DFT results

When SbAsTa2O8 (space group P1) is calculated with HSE06@PBE, the calculated minimum direct band gap is 4.051 eV.